Simulation summary

Crystal, Symmetry, System, Functional, Remark, Result, lab value
PdAl2, Fm-3m, -, DFT-PBE, -, lattice constant a 5.943 Å; density 5.074 g/cm³; mean distance to the nearest neighbour 2.574 Å; shortest distance between two atoms 2.574 Å, -
HfTiGe2Si2, C2, "(100) surface, 8.7 Å film", DFT-PBEsol, -, work function 4.14 eV, -
Bi2Te3 (dibismuth tritelluride), #166, "atomically thin sheet, number of layers: 1", PBEsol0, -, electron affinity 4.03 eV, Bi2Te3 (R-3m): electron affinity 5.2 eV
InGaBAl3P6, #8, -, DFT-PBE, -, hole mass (harmonic mean over directions) 0.333 m_e, -
NiPdGeSi, #26, "Pt dopant on a Ni site, 1 of 8 replaced", revPBE, doubtful: it includes the strain energy of another functional's geometry, substitution energy -0.28 eV, -
ordered Si0.5Sn0.5, #8, "In dopant on a Si site (site 5 of 5), 1 of 15 replaced", DFT (r2SCAN), doubtful, substitution energy 0.23 eV, -
NiPtGeSi, #11, -, DFT (r2SCAN), -, volume 14.3 Å³ per atom, -
NiCoSi, #216, "(110) surface, 5.7 Å thick film", DFT-PBEsol, -, density of states within about 0.2 eV of the Fermi level 1.472 states/eV per atom; spin polarisation near the Fermi level -60.11 %; largest spin moment on one atom 1.534 μB, -